According to LDA, the (11-20) surface plane of HgBiAs in P3m1 (t_film = 10.2 Å) has an ionization energy of 4.6 eV.
At the rVV10 level, a sulfur-on-tellurium substitution (S_Te) (next to 1 Ti and 2 Zr) in ZrTiTe4 in P2/m (1-in-16 replacement) shows a substitution energy of -1.2 eV.
According to rVV10, CaSb2F12 in C2 has a shear modulus (Hill average) of 8.88 GPa, a Young's modulus (Hill average) of 22.71 GPa and a Poisson's ratio (Hill average) of 0.279.
According to HSE06, Cd2OS in Cm has a formation energy of -0.9 eV/atom.
According to PET-OMat-S (machine-learned potential), BaAuIn2Ge in Fmm2 has a volume of 27 Å³/atom.
At the N12 level, TaCrAlC in P-6m2 (remark: doubtful: it includes the strain energy of another functional's geometry) shows a formation energy of -0.4 eV/atom.
At the BEEF-vdW level, the (100) surface of Ba2IrO3 in Immm (7.7 Å film) shows a work function of 3.3 eV.
According to vdW-DF3-opt1, a slab model of the (10-10) surface of Zr3O (approximately 8 Å thick) has a work function of 3.3 eV.
At the BEEF-vdW level, ZrTi5Pt4Ni2 in Pm (remark: doubtful: it includes the strain energy of another functional's geometry) shows an energy of mixing from Ti3Pt2Ni and Zr3Pt2Ni in the P21/m structure of 12.45 meV/atom.
At the HSE06 level, an aluminum-on-silicon substitution (Al_Si) in hexagonal yttrium disilicide (1-in-24 replacement) (remark: doubtful: it includes the strain energy of another functional's geometry) shows a substitution energy of -0.3 eV.
At the r²SCAN level, the (100) surface plane of cadmium metastannate in Pnma (t_film = 5.6 Å) shows an electron affinity of 4.9 eV.
According to BEEF-vdW, the (100) surface plane of Pd2Cu2InSn in I4mm (t_film = 3.8 Å) has a work function of 4.7 eV.